First-principles data

* Dy2Ir3Ge5 (Ibam): DFT (r2SCAN) states at Fermi level with spin-orbit coupling 0.33 per eV per atom